{"formula": "single-silanol-terminated (101) surface of α-cristobalite SiO₂ with a hydroxyl density of 4.9 nm⁻²", "case": "etch step (*O)SiF3 + ClF3(g) → *OClF2 + SiF4(g) (ClF3 breaking the last Si-O back bond; once the site has reacted with 2 HF), 1.63 nm² cell", "xc": "r²SCAN+rVV10", "remark": "the saddle covers only a later part of the step; so low a frequency is only rough", "lower bound on the imaginary frequency of the transition state [cm-1]": 30}
{"formula": "aqueous-phase hydrolysis of the Mo-O linkage by water in the MoO₂(OH)-OMoO₂OH cluster representing MoO₃", "case": "3 further explicit waters, in pure water, hydrolysis", "xc": "ωB97M-V/C-PCM//B3LYP-D4", "remark": "this method missed its lab check; the metal has fewer neighbors than in many solids, so may react far more easily than its film; the metal may hold too few waters; ωB97M-V's barriers on metals are below measured ones; forms with a further bridge, which can be much lower, were left out", "ΔG‡(25 °C, largest rise from reactants or any earlier minimum) [kJ mol⁻¹]": 43.3, "log10 of the Eyring rate constant per bond (s⁻¹) in pure water at 25 °C": 5.2}
{"formula": "bare Ru(0001)", "case": "surface Ru atom (bonded to 9 Ru, and to C of the adsorbate; level with the adsorbate-free surface's top heavy atom; one of 2 alike) beside intact adsorbed Mo(C6H6)2, coverage 0.99 per nm²", "xc": "r²SCAN on r²SCAN+rVV10 geometries", "remark": "partly dissociated, with a bond stretched by over 18%; at best metastable, as a reacted form is lower", "ground-state q_Bader(Ru) [e]": 0.00, "final-state partial charge on Ru from Bader analysis, including the charge of the core hole [e]": -0.27}
{"formula": "Cu₂O", "sg": "Pn3̄m, cubic", "case": "Ni interstitial, in the lowest form on its migration path", "xc": "DD-r²SCAN", "remark": "a rival form or path lies close; not checked against measurements", "minimum principal component of the elastic dipole tensor for q = 0 (positive = expansive) [eV]": 0.3, "intermediate eigenvalue of the elastic dipole tensor in charge state 0 (positive for lattice expansion) [eV]": 2.6, "largest principal value of the elastic dipole tensor in charge state 0 (positive for lattice expansion) [eV]": 6.3}
{"formula": "the fourth transition state in the aqueous cleavage of the Si-N bond of SiF3-NHSiH3 (a cluster model of silicon nitride) by H3PO4", "case": "1 further explicit water, etchant at 1 mol/L, associative path; at this point: Si-N breaks and 2 H transfers", "xc": "ωB97M-V/SMD//B3LYP-D4", "Wiberg bond order between the central Si and the leaving N": 0.04, "charge of the central Si in Knizia's intrinsic atomic orbital scheme [e]": 2.03, "IAO partial charge of the leaving nitrogen atom [e]": -1.02}
{"formula": "SiH(CH₃)₂(OH) + H₂O → SiH(CH₃)(OH)₂ + CH₄ TS (protolysis, gas phase)", "case": "singlet path", "xc": "ωB97X-D3(BJ)", "Si-C distance (breaking bond) [Å]": 2.18, "MBO(Si–C) for the breaking bond": 0.66, "H-O distance (breaking bond) [Å]": 1.22, "MBO(H–O) for the breaking bond": 0.44, "Si···O separation in the nascent bond [Å]": 1.89, "Mayer bond order (MBO) of the Si–O bond being formed": 0.69}
{"formula": "(110) face of bare tantalum", "case": "ordered monolayer of the phosphonic acid C11H25O3P (R-PO(OH)2 → RPO3H* + ½ H2, R = undecyl)", "xc": "optB88-vdW on rev-vdW-DF2 geometries", "remark": "this kind of calculation missed its lab check", "molecular areal density of lowest energy per molecule (candidates 3.72, 4.35 and 5.21) [molecules/nm²]": 3.72}
{"formula": "diffusion of the pair of substitutional Sn and a vacancy on Al sites along the Σ5 (310)[001] symmetric tilt grain boundary in θ-CuAl2", "xc": "GGA-PBEsol", "remark": "not checked against measurements", "defect segregation energy with respect to bulk CuAl₂ (negative = bound) [eV]": -1.09}
{"formula": "a-InGaZnO (In:Ga:Zn = 1:1:2)", "case": "O atom (bonded to 2 In and 2 Zn; 3.10 Å from the defect) at an O vacancy holding two H (charge +2; as one H on metal and a hydroxyl; the missing O was bonded to 2 In and 2 Zn; nearest metals Zn at 1.9 Å, In at 2.2 Å, In at 2.5 Å, Zn at 2.6 Å and Ga at 3.3 Å)", "xc": "LAK on r²SCAN geometries", "remark": "such values missed their lab check; a learned potential made the glass", "¹⁷O quadrupole coupling constant (C_Q) [MHz]": 2.16}
{"formula": "amorphous InGaO_x (In/Ga = 2/1)", "case": "O atom (bonded to 4 In; to 3 In without the defect; 3.16 Å from the defect) at interstitial H (charge -1; as a hydroxyl; nearest metals Ga at 2.4 Å, In at 2.5 Å, In at 2.6 Å, In at 2.6 Å and In at 2.9 Å)", "xc": "r²SCAN", "remark": "such values missed their lab check; a learned potential made the glass; it may ionize in a larger cell; metals trap two of the electrons, and in HSE06 such forms are almost never as stable as charge +1", "¹⁷O quadrupole coupling constant (C_Q) [MHz]": -2.51, "EFG asymmetry parameter η": 0.20}
{"formula": "As on W's site in free-standing monolayer 2H-WS2", "xc": "r²SCAN+rVV10", "remark": "not checked against measurements", "formation energy when neutral (from solid As and bcc W) [eV]": 5.63}
{"formula": "the product complex of the gas-phase ligand exchange MoO2F2 + BCl3 → MoO2ClF + BCl2F", "case": "singlet", "xc": "PBE0-D3(BJ)//ωB97X-D3(BJ)", "remark": "not checked against measurements", "relative enthalpy ΔH at 298 K (isolated reactants taken as zero) [kJ mol⁻¹]": -65.2}
{"formula": "PtAl₂", "sg": "Fm3̄m, cubic", "case": "fluorite-type structure, under a constant hydrostatic pressure of 4 GPa, in tension along [100], other stresses relaxed, stress and strain counted from the hydrostatic state", "xc": "GGA-PBEsol", "remark": "past the first instability in r2SCAN", "true stress at 25% elongation [GPa]": 21.4, "true stress at 27.5% elongation [GPa]": 24.0, "true stress at 30% elongation [GPa]": 26.6, "true stress at 32.5% elongation [GPa]": 29.4, "true stress at 35% elongation [GPa]": 32.1, "true stress at 37.5% elongation [GPa]": 34.4}
{"formula": "rutile MgF2", "sg": "P42/mnm", "case": "Au on Mg's site", "xc": "r²SCAN with HSE06 band edges", "remark": "a further charge may be stable; the carriers may be the host's own; a charge may not be stable; this method missed its lab check", "q_max (stable charge states) [e]": 2}
{"formula": "third transition state in the aqueous cleavage of the Si-N bond of Si(CH3)2(NH2)-NHSiH3 (a cluster model of SiCN) by two HF", "case": "3 further explicit waters, etchant at 1 mol/L, its parts already together, associative path; at this point: Si-N breaks", "xc": "B3LYP-D4/C-PCM", "r(Si–N_leaving) [Å]": 2.557, "magnitude of the unstable-mode frequency [cm-1]": 64}
{"formula": "cubic Sc₂O₃", "sg": "Ia3̄, cubic", "case": "Mg-for-Sc substitution, on the 24d site with 6 O neighbours at a mean 2.12 Å", "xc": "r²SCAN", "remark": "this charge state isn't settled", "d_min(Mg–O), q = +3 [Å]": 2.01, "Mg displacement from the ideal lattice site, charge state +3 [Å]": 0.19}